Computed values

r2SCAN+rVV10 run on α-cristobalite SiO2(101) with 4.9 single silanols per nm², band of the O-H stretch of hydrogen-bonded OH bonded to Hf and Si (one mode per cell) at the reacting site before the step O-HfCl3* + HCOOH → O-HfCl2(O2CH)* + HCl (earlier: HfCl4 binds at O-H and loses Cl as HCl), 1.6 nm² cell (remark: not checked against measurements) finished: IR band intensity per simulation cell (electric field along the surface normal) = 0.1 km/mol